compound  space group  case  theory  remark  result
CrMoO6  #123  -  PBE  -  N(E) within ~0.2 eV of EF 0.482 states/eV per atom; spin polarisation of the electronic states near the Fermi level -29.53 %; largest single-site spin moment (m_max) 0.138 μB
ordered W0.5Mo0.5O3  #123  -  PBEsol  doubtful  N(E) within ~0.2 eV of EF 0.087 states/eV per atom
LiCu2P2  #139  +2.4% [001] uniaxial strain  PBE  -  N(E) within ~0.2 eV of EF 0.195 states/eV per atom; elastic strain energy 3.973 meV atom⁻¹
GeAl  #65  -  PBEsol  -  N(E) within ~0.2 eV of EF 0.438 states/eV per atom; avg. Fermi velocity vF 13.79 10⁵ m/s
Na4Au2CTe  Amm2  on the lattice of Na4Au2CSe  PBE+D3(BJ)  doubtful  N(E) within ~0.2 eV of EF 0.053 states/eV per atom
InAlPSb  #160  -  PBEsol  -  N(E) within ~0.2 eV of EF 0.082 states/eV per atom
NiAl2  #225  -  MS2  -  N(E) within ~0.2 eV of EF 0.421 states/eV per atom; avg. Fermi velocity vF 9.153 10⁵ m/s
Mn6GaSn  #187  in the ferromagnetic phase  PBEsol  doubtful  N(E) within ~0.2 eV of EF 1.420 states/eV per atom; spin polarisation of the electronic states near the Fermi level 44.77 %